Calculated properties

Ti4Nb2Bi (space group C2) by r²SCAN → Drude plasma frequency 1.53 eV, v$_{F}$,rms 1.30 ×10⁵ m/s, product of electrical resistivity ρ and carrier mean free path λ 30.1 ×10⁻¹⁶ Ω m², minimum plasma frequency 1.37 eV, max. plasma freq. 1.72 eV, best-axis ρλ 24.7 ×10⁻¹⁶ Ω m²
Sc$_{3}$NiZn$_{8}$ (space group R3m) by r²SCAN → Drude plasma frequency 3.23 eV, v$_{F}$,rms 3.52 ×10⁵ m/s, product of electrical resistivity ρ and carrier mean free path λ 17.8 ×10⁻¹⁶ Ω m², minimum plasma frequency 3.05 eV, max. plasma freq. 3.32 eV, best-axis ρλ 17.1 ×10⁻¹⁶ Ω m²
LaRhSi$_{2}$ (space group R$\bar{3}$m) by r²SCAN → Drude plasma frequency 3.78 eV, v$_{F}$,rms 5.13 ×10⁵ m/s, product of electrical resistivity ρ and carrier mean free path λ 19.2 ×10⁻¹⁶ Ω m², minimum plasma frequency 2.79 eV, max. plasma freq. 4.18 eV, best-axis ρλ 16.2 ×10⁻¹⁶ Ω m²
Ca$_{2}$PtAg (space group Fm$\bar{3}$m) by r²SCAN → Drude plasma frequency 5.28 eV, v$_{F}$,rms 6.45 ×10⁵ m/s, product of electrical resistivity ρ and carrier mean free path λ 13.0 ×10⁻¹⁶ Ω m²
Pt$_{3}$Au$_{2}$ (space group R$\bar{3}$m) by r²SCAN → Drude plasma frequency 6.77 eV, v$_{F}$,rms 5.10 ×10⁵ m/s, product of electrical resistivity ρ and carrier mean free path λ 6.64 ×10⁻¹⁶ Ω m², minimum plasma frequency 5.84 eV, max. plasma freq. 7.19 eV, best-axis ρλ 5.68 ×10⁻¹⁶ Ω m²
MgZrRhCu (space group F$\bar{4}$3m) by r²SCAN → Drude plasma frequency 5.18 eV, v$_{F}$,rms 4.87 ×10⁵ m/s, product of electrical resistivity ρ and carrier mean free path λ 9.14 ×10⁻¹⁶ Ω m²
Ti$_{6}$BBi$_{2}$ (space group P$\bar{6}$2m) by r²SCAN → Drude plasma frequency 1.49 eV, v$_{F}$,rms 2.15 ×10⁵ m/s, product of electrical resistivity ρ and carrier mean free path λ 49.9 ×10⁻¹⁶ Ω m², minimum plasma frequency 1.09 eV, max. plasma freq. 2.07 eV, best-axis ρλ 25.2 ×10⁻¹⁶ Ω m²
UNi$_{2}$Si$_{2}$ (space group I4/mmm) by r²SCAN → Drude plasma frequency 3.34 eV, v$_{F}$,rms 3.34 ×10⁵ m/s, product of electrical resistivity ρ and carrier mean free path λ 16.7 ×10⁻¹⁶ Ω m², minimum plasma frequency 2.45 eV, max. plasma freq. 3.70 eV, best-axis ρλ 13.4 ×10⁻¹⁶ Ω m²